DFT results

Formula & System & Method & Remark & Result \\
\hline
clean (110) facet of W & reaction Hf(NMe2)4 → Hf(NMe2)3* + NMe2* (Hf(NMe2)4 = tetrakis(dimethylamido)hafnium) at a full inhibitor layer of p-toluidine (bound by toluidine → C7H8N* + ½ H2; 2.0 per nm²), lateral cell area 1.48 nm², under 10 Pa of gas & transition-state theory on rev-vdW-DF2//r2SCAN+rVV10 & not checked against measurements; an unconfirmed saddle; the inhibitors move aside, over an unknown barrier; with estimated vibrations & log k (base 10, k in s⁻¹) for the surface reaction from the adsorbed state at 250 °C -13.1 \\
amorphous HfO$_{2}$ with 6.7 OH/nm² & reaction O-[C4H12NSi]* + Hf(OtBu)4 → O-Hf(OtBu)3* + [C4H12NSi]OtBu (Hf(OtBu)4 = tetrakis(tert-butoxo)hafnium) at a full inhibitor layer of bis(dimethylamino)dimethylsilane (bound by SiMe2(NMe2)2 + H* → SiC4H12N* + C2H7N; 1.7 per nm²), less one molecule per cell,, lateral cell area 1.19 nm², under 10 Pa of gas & transition-state theory on optB88-vdW//r2SCAN+rVV10 & not checked against measurements; crowded by its periodic images; from a constrained structure, not a true saddle; one patch of a glass that a learned potential made; with estimated vibrations & log k (base 10, k in s⁻¹) for the surface reaction from the adsorbed state at 250 °C -3.8 \\
amorphous Al$_{2}$O$_{3}$ with 7.2 OH/nm² & reaction AlMe3 → AlMe2* + Me* (AlMe3 = trimethylaluminium) at a full inhibitor layer of acetic acid (bound by AcOH + OH* → C2H3O2* + H2O; 5.4 per nm²), less one molecule per cell,, lateral cell area 1.11 nm², under 10 Pa of gas & transition-state theory on HSE06-D3(BJ)//r2SCAN+rVV10 & not checked against measurements; from a constrained structure, not a true saddle; one patch of a glass that a learned potential made; the reference layer relaxed to a lower form; the slab has a lower form; with estimated vibrations & log k (base 10, k in s⁻¹) for the surface reaction from the adsorbed state at 250 °C -10.8 \\
amorphous Si3N4 with 4.3 NH2 and 4.3 NH per nm² & reaction [C2H3O2]* + MoOF4 → F* + [C2H3O2]MoOF3 at a full inhibitor layer of acetic acid (bound by AcOH + NH2* → C2H3O2* + NH3; 4.3 per nm²), less one molecule per cell,, 1.16 nm² cell, gas at 10 Pa & transition-state theory on optB88-vdW//r2SCAN+rVV10 & not checked against measurements; from a constrained structure, not a true saddle; its edge-sharing tetrahedra may be unusually reactive; one patch of a glass that a learned potential made; the slab has a lower form; with estimated vibrations & log k (base 10, k in s⁻¹) for the surface reaction from the adsorbed state at 400 °C -0.3 \\
methylated a-SiO$_{2}$ slab modeling SiOCH, bearing 2.8 Si-CH$_{3}$ groups and 1.4 OH groups per nm² & reaction O-[C4H12NSi]* + Ta(NMe2)5 → O-Ta(NMe2)4* + [C4H12NSi]NMe2 (Ta(NMe2)5 = pentakis(dimethylamido)tantalum) at a full inhibitor layer of bis(dimethylamino)dimethylsilane (bound by SiMe2(NMe2)2 + H* → SiC4H12N* + C2H7N; 0.7 per nm²), lateral cell area 1.45 nm², under 10 Pa of gas & transition-state theory on ωB97M-V//r2SCAN+rVV10 & not checked against measurements; a higher saddle may lie on the way; from a constrained structure, not a true saddle; one patch of a glass that a learned potential made; the slab may have a lower form; with estimated vibrations & log k (base 10, k in s⁻¹) for the surface reaction from the adsorbed state at 250 °C -15.0 \\
bare Co(0001) & reaction [C4H9S]* + Ru(EtCp)2 → EtCp* + [C4H9S]Ru(EtCp) (Ru(EtCp)2 = bis(ethylcyclopentadienyl)ruthenium) at a full inhibitor layer of butanethiol (bound by BuSH → C4H9S* + ½ H2; 6.1 per nm²), less one molecule per cell,, 1.47 nm² cell, gas at 10 Pa & transition-state theory on rev-vdW-DF2//r2SCAN+rVV10 & not checked against measurements; a structure isn't fully relaxed; an inhibitor lifts off the surface, over an unknown barrier; from a constrained structure, not a true saddle; with estimated vibrations & log k (base 10, k in s⁻¹) for the surface reaction from the adsorbed state at 250 °C -23.4 \\
clean C54-TiSi$_{2}$(001) surface & reaction HfCl4 → HfCl3* + Cl* at a full inhibitor layer of ethanol (bound by EtOH → C2H5O* + H*; 5.1 per nm²), lateral cell area 1.57 nm², under 10 Pa of gas & transition-state theory on rev-vdW-DF2//r2SCAN+rVV10 & not checked against measurements; from a constrained structure, not a true saddle; the inhibitors move aside, over an unknown barrier; the slab has a lower form; the top may be a constrained point on the way into the layer; with estimated vibrations & log k (base 10, k in s⁻¹) for the surface reaction from the adsorbed state at 250 °C 5.5 \\
Cl-terminated Si(100)-(2×1), one Cl per surface dimer atom & reaction MoO2Cl2 → MoOCl* + O* + Cl* (in which further bonds part too, opening one of the surface's Si-Si bonds, with one of its O inserted into a bond of the surface), lateral cell area 1.18 nm², under 10 Pa of gas & transition-state theory on optB88-vdW//r2SCAN+rVV10 & r2SCAN+rVV10 missed its lab check on sticking probabilities; a lower path may exist; a structure isn't fully relaxed; its electronic state is in doubt; other bonds change too; the saddle may be that of another motion; with estimated vibrations & log k (base 10, k in s⁻¹) for the surface reaction from the adsorbed state at 250 °C -4.6 \\
amorphous MoO3 with 4.1 OH per nm² (a model of molybdenum's native oxide) & reaction O-H* + HfCp2Me2 → O-Hf(C5H5)2Me* + CH4 (HfCp2Me2 = bis(cyclopentadienyl)dimethylhafnium), 1.46 nm² cell, gas at 10 Pa & transition-state theory on optB88-vdW//r2SCAN+rVV10 & r2SCAN+rVV10 missed its lab check on sticking probabilities; an upper limit; from a constrained structure, not a true saddle; one patch of a glass that a learned potential made; with estimated vibrations & log k (base 10, k in s⁻¹) for the surface reaction from the adsorbed state at 250 °C 5.2 \\
bare Ru(0001) & reaction Ru(tmm)(CO)3 → Ru(tmm)(CO)2* + CO* (Ru(tmm)(CO)3 = tricarbonyl(trimethylenemethane)ruthenium) at a full inhibitor layer of C6H6 (bound by C6H6 → C6H6*; 2.5 per nm²), 1.57 nm² cell, gas at 10 Pa & transition-state theory on optB88-vdW//r2SCAN+rVV10 & not checked against measurements; from a constrained structure, not a true saddle; includes a rearrangement of the surface; the inhibitors move aside, over an unknown barrier; the top may be a constrained point on the way into the layer; with estimated vibrations & log k (base 10, k in s⁻¹) for the surface reaction from the adsorbed state at 250 °C 1.0 \\
amorphous TiO$_{2}$ with 4.1 OH/nm² & reaction O-[C3H9Si]* + Ti(NMe2)4 → O-Ti(NMe2)3* + [C3H9Si]NMe2 (Ti(NMe2)4 = tetrakis(dimethylamido)titanium) at a full inhibitor layer of (dimethylamino)trimethylsilane (bound by SiMe3(NMe2) + H* → SiC3H9* + C2H7N; 3.4 per nm²), less one molecule per cell,, lateral cell area 1.46 nm², under 10 Pa of gas & transition-state theory on rev-vdW-DF2//r2SCAN+rVV10 & not checked against measurements; one patch of a glass that a learned potential made; with estimated vibrations & log k (base 10, k in s⁻¹) for the surface reaction from the adsorbed state at 250 °C -11.3 \\
bare Mo(110) & reaction Hf(NMe2)4 → Hf(NMe2)3* + NMe2* (Hf(NMe2)4 = tetrakis(dimethylamido)hafnium) at a full inhibitor layer of pyridine (bound by pyridine → C5H4N* + ½ H2; 4.6 per nm²), less one molecule per cell,, 1.54 nm² cell, gas at 10 Pa & transition-state theory on optB88-vdW//r2SCAN+rVV10 & not checked against measurements; with estimated vibrations & log k (base 10, k in s⁻¹) for the surface reaction from the adsorbed state at 250 °C -9.6 \\
clean (111) facet of Cu & reaction Hf(NEtMe)4 → C12H31HfN4* + H* (by C-H scission; Hf(NEtMe)4 = tetrakis(ethylmethylamido)hafnium) at a full inhibitor layer of acetylacetone (enol) (bound by Hacac → C5H7O2* + ½ H2; 2.7 per nm²), less one molecule per cell,, lateral cell area 1.48 nm², under 10 Pa of gas & transition-state theory on optB88-vdW//r2SCAN+rVV10 & not checked against measurements; from a constrained structure, not a true saddle; the inhibitors move aside, over an unknown barrier; with estimated vibrations & log k (base 10, k in s⁻¹) for the surface reaction from the adsorbed state at 250 °C 2.8 \\
pristine TiN(100) & reaction MoCl5 → MoCl4* + Cl* at a full inhibitor layer of benzotriazole (bound by benzotriazole → C6H4N3* + ½ H2; 5.0 per nm²), less one molecule per cell,, lateral cell area 1.78 nm², under 10 Pa of gas & transition-state theory on rev-vdW-DF2//r2SCAN+rVV10 & not checked against measurements; from a constrained structure, not a true saddle; its electronic state is in doubt; the adsorbed precursor is ionized, so this holds only at about one per cell; the rate leaves out the wait in a deeper state, so may be far too fast; the top may be a constrained point on the way into the layer; with estimated vibrations & log k (base 10, k in s⁻¹) for the surface reaction from the adsorbed state at 400 °C -0.7 \\
amorphous Si$_{2}$N$_{2}$O (1.7 NH$_{2}$/nm², 3.4 OH/nm², 3.4 NH/nm²) & reaction N-H* + PH2(tBu) → N-PH(tBu)* + H2 (PH2(tBu) = (tert-butyl)phosphine), lateral cell area 1.18 nm², under 10 Pa of gas & transition-state theory on ωB97M-V//r2SCAN+rVV10 & r2SCAN+rVV10 missed its lab check on sticking probabilities; its edge-sharing tetrahedra may be unusually reactive; one patch of a glass that a learned potential made; the slab has a lower form; with estimated vibrations & log k (base 10, k in s⁻¹) for the surface reaction from the adsorbed state at 250 °C -12.0 \\
hydroxylated m-ZrO$_{2}$($\bar{1}$11) surface (4.5 bridging OH/nm²) & reaction [C2H3O2]* + Zr(NMe2)4 → NMe2* + [C2H3O2]Zr(NMe2)3* (Zr(NMe2)4 = tetrakis(dimethylamido)zirconium) at a full inhibitor layer of acetic acid (bound by AcOH + OH* → C2H3O2* + H2O; 4.5 per nm²), less one molecule per cell,, lateral cell area 1.33 nm², under 10 Pa of gas & transition-state theory on rev-vdW-DF2//r2SCAN+rVV10 & not checked against measurements; from a constrained structure, not a true saddle; the constraint may raise the top; with estimated vibrations & log k (base 10, k in s⁻¹) for the surface reaction from the adsorbed state at 250 °C 0.8 \\